Calculated properties

When the (11-20) surface of Ge3Si (P3m1) (12.0 Å film, hydrogen-capped) is calculated with HSE, the ionisation energy is 4.82 eV.
When the (0 0 1) facet of low cristobalite (silicon dioxide) (8.8 Å film) is calculated with r²SCAN, the ionisation energy is 8.40 eV. In experiments on SiO2 (amorphous), the ionisation energy is 9.4 eV.
We ran PBE0+D3(BJ) on a thin film exposing the (100) face of Ti2CaSrO6 (about 8 Å thick) and found that its ionisation energy is 7.48 eV.
We ran GGA-PBEsol on the (11-20) facet of PbSiC2 (R3m, No. 160) (6.8 Å film) and found that its ionisation energy is 3.83 eV.
When an isolated sheet of InBiSe2Te (R3m, No. 160) (2 layers) is calculated with optB88-vdW (remark: doubtful), the ionisation energy is 5.72 eV.
When the (1 1 0) facet of Pb3SeTe2 (I4/mmm, No. 139) (12.7 Å film) is calculated with PBE0@PBE, the ionisation energy is 5.06 eV.
We ran GGA-PBE on the (11-20) facet of Sn2K2AsSb (P3m1, No. 156) (6.5 Å film) and found that its ionisation energy is 3.34 eV.
When an isolated sheet of BiSbTe3 (R3m, No. 160) (1 layer) is calculated with PBE+D3 (remark: doubtful), the ionisation energy is 5.17 eV.
We ran HSE06@PBE on the (0 0 1) facet of chlorargyrite (silver(I) chloride) (11.2 Å film) and found that its ionisation energy is 6.79 eV. When AgCl (Fm-3m) is measured, the ionisation energy is 7.55 eV (UPS).
When an isolated sheet of Ga4TeSeS2 is calculated with MS2 (remark: doubtful), the ionisation energy is 5.59 eV.
We ran r²SCAN on the (1 0 0) facet of Zn5S4Te (I-4m2, No. 119) (3.9 Å film) (remark: doubtful: the cells may differ in a second way, such as a distortion that only some of them made, so their differences needn't come from the stated change) and found that its ionisation energy is 5.14 eV.
When the (1 0 0) facet of GeZrO4 (Cmmm, No. 65) (9.9 Å film) is calculated with GGA-PBEsol, the ionisation energy is 7.56 eV.
When the (11-20) surface of In2CS (R3m) (5.7 Å film) is calculated with GGA-PBEsol, the ionisation energy is 4.78 eV.
When the (1 1 0) facet of 3C-silicon carbide (9.2 Å film, hydrogen-capped) is calculated with GGA-PBEsol, the ionisation energy is 5.10 eV.
We ran LDA on an isolated sheet of YLaO2I2 (Imma, No. 74) (2 layers) and found that its ionisation energy is 6.54 eV.
When the (11-20) surface of wurtzite AlP (P63mc) (15.5 Å film) is calculated with GGA-PBE, the ionisation energy is 5.70 eV.